Simulation summary

Task: estimate the DD-RSH-CAM result for a substitutional zinc dopant (ZnC) in cubic diamond (carbon).
Answer: zero-phonon line for hole capture in charge state -2 3.20 eV, E_rel (h⁺ capture at q = -2) 0.14 eV, average phonon energy for hole capture in charge state -2 127 meV, lower bound on the HR factor for hole capture at charge -2 1.1, classical barrier for nonradiative hole capture in charge state -2 16.98 eV and emission peak energy for radiative hole capture in charge state -2 3.06 eV

Task: estimate the r2SCAN with HSE06 band edges result for an interstitial phosphorus atom (P_i) in α-gallium oxide (remark: a lower state may be missing; an unsure finite-size correction).
Answer: zero-phonon line for hole capture in charge state +4 2.36 eV and E_rel (h⁺ capture at q = +4) 2.01 eV

Task: estimate the HSE06 hybrid DFT result for a tantalum-for-zirconium substitution (TaZr) in HZO (Cmmm) (remark: this method missed its lab check on levels).
Answer: zero-phonon line for hole capture in charge state 0 4.51 eV, E_rel (h⁺ capture at q = 0) 1.16 eV, average phonon energy for hole capture in charge state 0 81 meV, lower bound on the HR factor for hole capture at charge 0 14.4, classical barrier for nonradiative hole capture in charge state 0 2.41 eV and emission peak energy for radiative hole capture in charge state 0 3.35 eV

Task: estimate the r2SCAN with HSE06 band edges result for a gold-for-silicon substitution (AuSi) in alpha-silicon nitride (P31c) (Wyckoff 6c, CN = 4 (N), d_avg = 1.74 Å).
Answer: ZPL of the conduction-band-to-defect transition (initial charge state -1) 3.26 eV, Franck-Condon shift d_FC for capture of an electron by a center of charge -1 0.66 eV, mean phonon energy ħω for electron capture at q = -1 89 meV, classical electron capture barrier ΔE_b (initial charge -1) 2.54 eV and FWHM at 300 K of the luminescence from electron capture by a centre of charge -1 0.59 eV

Q: What does r2SCAN+rVV10 with HSE06 band edges give for interstitial B in 2H-MoS2 (P63/mmc) (remark: a lower state may be missing)?
A: The zero-phonon line for hole capture in charge state 0 is 0.77 eV and the E_rel (h⁺ capture at q = 0) is 0.84 eV.

Task: estimate the HSE06 hybrid DFT result for an iron-for-yttrium substitution (FeY) in yttrium aluminum nitride YAl3N4 (Cm) (ordered phase of the alloy) (remark: this method missed its lab check on levels).
Answer: zero-phonon line for hole capture in charge state -1 2.91 eV, E_rel (h⁺ capture at q = -1) 0.66 eV, average phonon energy for hole capture in charge state -1 82 meV, lower bound on the HR factor for hole capture at charge -1 8.0, classical barrier for nonradiative hole capture in charge state -1 1.93 eV and emission peak energy for radiative hole capture in charge state -1 2.25 eV

Q: What does HSE06 hybrid DFT give for a carbon-for-magnesium substitution (CMg) in rock-salt magnesium oxide?
A: The ZPL of the conduction-band-to-defect transition (initial charge state +2) is 3.39 eV, the Franck-Condon shift d_FC for capture of an electron by a center of charge +2 is 2.19 eV, the mean phonon energy ħω for electron capture at q = +2 is 90 meV, the lower bound on the Huang–Rhys factor S for electron capture in charge state +2 is 24.3, the classical electron capture barrier ΔE_b (initial charge +2) is 0.16 eV and the PL band maximum ħω_max for radiative capture of a CBM electron in charge state +2 is 1.19 eV.

Q: What does r2SCAN with HSE06 band edges give for a beryllium-for-carbon substitution (BeC) in 4H-silicon carbide (at the 2a Wyckoff position with 4 Si nearest neighbours, average distance 1.89 Å)?
A: The zero-phonon line for hole capture in charge state -1 is 1.81 eV, the E_rel (h⁺ capture at q = -1) is 0.37 eV, the average phonon energy for hole capture in charge state -1 is 79 meV, the lower bound on the HR factor for hole capture at charge -1 is 4.7, the classical barrier for nonradiative hole capture in charge state -1 is 1.38 eV and the full width at half maximum of the emission band at 300 K for hole capture at charge -1 is 0.42 eV.

Task: estimate the HSE06 hybrid DFT result for a gadolinium-for-aluminum substitution (GdAl) in α-alumina (remark: a charge may not be stable).
Answer: ZPL of the conduction-band-to-defect transition (initial charge state +1) 7.63 eV, Franck-Condon shift d_FC for capture of an electron by a center of charge +1 1.62 eV, mean phonon energy ħω for electron capture at q = +1 83 meV, lower bound on the Huang–Rhys factor S for electron capture in charge state +1 19.4, classical electron capture barrier ΔE_b (initial charge +1) 5.59 eV and PL band maximum ħω_max for radiative capture of a CBM electron in charge state +1 6.02 eV

Q: What does DD-RSH-CAM give for Pt on W's site in 2H-WSe2 (P63/mmc)?
A: The ZPL of the conduction-band-to-defect transition (initial charge state 0) is 0.76 eV, the Franck-Condon shift d_FC for capture of an electron by a center of charge 0 is 0.06 eV, the PL band maximum ħω_max for radiative capture of a CBM electron in charge state 0 is 0.71 eV and the FWHM at 300 K of the luminescence from electron capture by a centre of charge 0 is 0.13 eV.

Q: What does r2SCAN with HSE06 band edges give for interstitial N in Pb2ZrTiO6 (R3m) (remark: a lower state may be missing)?
A: The ZPL of the conduction-band-to-defect transition (initial charge state 0) is 2.17 eV, the Franck-Condon shift d_FC for capture of an electron by a center of charge 0 is 0.96 eV, the mean phonon energy ħω for electron capture at q = 0 is 69 meV, the classical electron capture barrier ΔE_b (initial charge 0) is 0.38 eV and the FWHM at 300 K of the luminescence from electron capture by a centre of charge 0 is 0.65 eV.

Task: estimate the HSE06 hybrid DFT result for an interstitial ruthenium atom (Ru_i) in zinc-blende aluminum phosphide (remark: a lower state may be missing; this method missed its lab check on levels).
Answer: zero-phonon line for hole capture in charge state 0 1.40 eV, E_rel (h⁺ capture at q = 0) 0.25 eV, average phonon energy for hole capture in charge state 0 42 meV, lower bound on the HR factor for hole capture at charge 0 6.1, classical barrier for nonradiative hole capture in charge state 0 1.29 eV and emission peak energy for radiative hole capture in charge state 0 1.15 eV

Task: estimate the DD-RSH-CAM result for an iridium-for-boron substitution (IrB) in hexagonal boron nitride.
Answer: ZPL of the conduction-band-to-defect transition (initial charge state +1) 4.51 eV, Franck-Condon shift d_FC for capture of an electron by a center of charge +1 0.66 eV, mean phonon energy ħω for electron capture at q = +1 99 meV, classical electron capture barrier ΔE_b (initial charge +1) 5.61 eV, PL band maximum ħω_max for radiative capture of a CBM electron in charge state +1 3.85 eV and FWHM at 300 K of the luminescence from electron capture by a centre of charge +1 0.62 eV

Task: estimate the DD-RSH-CAM result for an interstitial silicon atom (Si_i) in boron carbide (Cm) (remark: a lower state may be missing; the guest may have taken a host atom's site; this method missed its lab check on levels).
Answer: zero-phonon line for hole capture in charge state -1 2.25 eV, E_rel (h⁺ capture at q = -1) 0.38 eV, emission peak energy for radiative hole capture in charge state -1 1.86 eV and full width at half maximum of the emission band at 300 K for hole capture at charge -1 0.44 eV

Task: estimate the r2SCAN with HSE06 band edges result for a bismuth-for-yttrium substitution (BiY) in bixbyite yttrium oxide (at the 8a Wyckoff position with 6 O nearest neighbours, average distance 2.28 Å).
Answer: ZPL of the conduction-band-to-defect transition (initial charge state +2) 3.87 eV, Franck-Condon shift d_FC for capture of an electron by a center of charge +2 1.20 eV, mean phonon energy ħω for electron capture at q = +2 69 meV, lower bound on the Huang–Rhys factor S for electron capture in charge state +2 17.4, classical electron capture barrier ΔE_b (initial charge +2) 1.48 eV and FWHM at 300 K of the luminescence from electron capture by a centre of charge +2 0.73 eV

Q: What does DD-RSH-CAM give for La on B's site in zinc-blende BP (F-43m) (remark: not converged with the cell's size)?
A: The ZPL of the conduction-band-to-defect transition (initial charge state +1) is 1.41 eV.

Task: estimate the DD-RSH-CAM result for a ruthenium-for-titanium substitution (RuTi) in anatase titanium dioxide (I41/amd).
Answer: zero-phonon line for hole capture in charge state 0 2.68 eV, E_rel (h⁺ capture at q = 0) 0.83 eV, average phonon energy for hole capture in charge state 0 91 meV, lower bound on the HR factor for hole capture at charge 0 9.1, classical barrier for nonradiative hole capture in charge state 0 1.02 eV and emission peak energy for radiative hole capture in charge state 0 1.84 eV

Task: estimate the DD-RSH-CAM result for an yttrium-for-silicon substitution (YSi) in alpha-quartz silica (P3221) (remark: a charge may not be stable; this method missed its lab check on levels).
Answer: ZPL of the conduction-band-to-defect transition (initial charge state 0) 6.98 eV, Franck-Condon shift d_FC for capture of an electron by a center of charge 0 2.91 eV, mean phonon energy ħω for electron capture at q = 0 66 meV, classical electron capture barrier ΔE_b (initial charge 0) 1.43 eV, PL band maximum ħω_max for radiative capture of a CBM electron in charge state 0 4.07 eV and FWHM at 300 K of the luminescence from electron capture by a centre of charge 0 1.12 eV

Task: estimate the r2SCAN with HSE06 band edges result for interstitial W in wurtzite AlN (P63mc) (remark: a lower state may be missing; an unsure finite-size correction).
Answer: zero-phonon line for hole capture in charge state +1 3.00 eV, E_rel (h⁺ capture at q = +1) 0.65 eV, average phonon energy for hole capture in charge state +1 87 meV, lower bound on the HR factor for hole capture at charge +1 7.5, classical barrier for nonradiative hole capture in charge state +1 2.13 eV and full width at half maximum of the emission band at 300 K for hole capture at charge +1 0.58 eV

Task: estimate the DD-RSH-CAM result for an oxygen-for-phosphorus substitution (OP) in In4AsP3 (P-43m) (ordered phase of the alloy) (remark: a charge may not be stable; this method missed its lab check on levels).
Answer: zero-phonon line for hole capture in charge state 0 0.98 eV, E_rel (h⁺ capture at q = 0) 0.12 eV, emission peak energy for radiative hole capture in charge state 0 0.87 eV and full width at half maximum of the emission band at 300 K for hole capture at charge 0 0.18 eV

Q: What does r2SCAN with HSE06 band edges give for an interstitial chlorine atom (Cl_i) in wurtzite beryllium oxide (P63mc) (remark: a lower state may be missing; the guest may have taken a host atom's site)?
A: The ZPL of the conduction-band-to-defect transition (initial charge state 0) is 5.17 eV, the Franck-Condon shift d_FC for capture of an electron by a center of charge 0 is 2.38 eV, the mean phonon energy ħω for electron capture at q = 0 is 108 meV, the lower bound on the Huang–Rhys factor S for electron capture in charge state 0 is 22.0, the classical electron capture barrier ΔE_b (initial charge 0) is 0.82 eV and the FWHM at 300 K of the luminescence from electron capture by a centre of charge 0 is 1.21 eV.

Task: estimate the r2SCAN with HSE06 band edges result for a molybdenum-for-hafnium substitution (MoHf) in ferroelectric orthorhombic hafnium oxide.
Answer: ZPL of the conduction-band-to-defect transition (initial charge state +1) 3.47 eV, Franck-Condon shift d_FC for capture of an electron by a center of charge +1 0.93 eV, mean phonon energy ħω for electron capture at q = +1 77 meV, lower bound on the Huang–Rhys factor S for electron capture in charge state +1 12.1, classical electron capture barrier ΔE_b (initial charge +1) 1.74 eV and FWHM at 300 K of the luminescence from electron capture by a centre of charge +1 0.66 eV

Task: estimate the DD-RSH-CAM result for a chlorine-for-oxygen substitution (ClO) in tetragonal perovskite barium titanate (Wyckoff 1b site, 2-fold coordinated by Ti, mean neighbour distance 2.05 Å) (remark: the perfect host is probably unstable at 0 K; this method missed its lab check on levels).
Answer: zero-phonon line for hole capture in charge state 0 3.48 eV, E_rel (h⁺ capture at q = 0) 0.88 eV, average phonon energy for hole capture in charge state 0 81 meV, lower bound on the HR factor for hole capture at charge 0 10.9, classical barrier for nonradiative hole capture in charge state 0 1.90 eV and emission peak energy for radiative hole capture in charge state 0 2.59 eV

Q: What does HSE06 hybrid DFT give for a ruthenium-for-zinc substitution (RuZn) in zinc-blende ZnTe?
A: The ZPL of the conduction-band-to-defect transition (initial charge state 0) is 1.30 eV, the Franck-Condon shift d_FC for capture of an electron by a center of charge 0 is 0.20 eV, the mean phonon energy ħω for electron capture at q = 0 is 21 meV, the lower bound on the Huang–Rhys factor S for electron capture in charge state 0 is 9.6, the classical electron capture barrier ΔE_b (initial charge 0) is 1.52 eV and the PL band maximum ħω_max for radiative capture of a CBM electron in charge state 0 is 1.10 eV.